First-principles data

RuTi [Pm-3m], Os diffusion by exchange with a vacancy, occupying the Ru lattice site, associated with a missing Ru atom by RPBE on r2SCAN geometries (remark: not checked against measurements) => vacancy–solute binding energy, positive for attraction 0.05 eV
Ni2Al3 [P-3m1], Co diffusion by exchange with a vacancy, occupying the Al lattice site, associated with a missing Al atom by optB86b-vdW on r2SCAN geometries (remark: not checked against measurements; the host rearranges differently round the pair and the lone vacancy; in the lowest pair an atom of Ni has filled the Al vacancy and left its own site empty) => vacancy–solute binding energy, positive for attraction 0.43 eV
dimolybdenum carbide [Pbcn], vanadium diffusion by exchange with a vacancy, substituting for Mo, with an Mo vacancy partner, cell setting a < c < b by PBEsol on r2SCAN geometries (remark: not checked against measurements; a structure wasn't relaxed in its final electronic state) => vacancy–solute binding energy, positive for attraction -0.01 eV
tungsten carbide [P-6m2], Ga diffusion by exchange with a vacancy, occupying the C lattice site, associated with a missing C atom by RPBE on r2SCAN geometries (remark: not checked against measurements) => vacancy–solute binding energy, positive for attraction 0.38 eV
tantalum mononitride [P-62m], Cu diffusion by exchange with a vacancy, occupying the Ta lattice site, associated with a missing Ta atom by PBEsol on r2SCAN geometries (remark: not checked against measurements; may not be converged with the cell's size) => vacancy–solute binding energy, positive for attraction -0.17 eV
Mo3Al [Pm-3n], Be diffusion by exchange with a vacancy, starting from Be_Mo + V_Mo, lowest-energy pair with Be moved to the Al site by RPBE on r2SCAN geometries (remark: not checked against measurements; the host rearranges differently round the pair and the lone vacancy) => vacancy–solute binding energy, positive for attraction 0.66 eV
niobium disilicide [P6_222], La diffusion by exchange with a vacancy, occupying the Si lattice site, associated with a missing Si atom by optB86b-vdW on r2SCAN geometries (remark: not checked against measurements) => vacancy–solute binding energy, positive for attraction 2.58 eV
vanadium aluminum carbide [P6_3/mmc], Fe diffusion by exchange with a vacancy, occupying the Al lattice site, associated with a missing Al atom by optB86b-vdW on r2SCAN geometries (remark: not checked against measurements) => vacancy–solute binding energy, positive for attraction -0.08 eV
Ta [Im-3m], K migration by the vacancy mechanism, on Ta's site, paired with a vacancy of Ta by PBEsol on r2SCAN geometries (remark: not checked against measurements; may not be converged with the cell's size) => vacancy–solute binding energy, positive for attraction 1.70 eV
Pd2Si [P-62m], Li migration by the vacancy mechanism, on Pd's site, paired with a vacancy of Pd by RPBE on r2SCAN geometries (remark: not checked against measurements) => vacancy–solute binding energy, positive for attraction 0.02 eV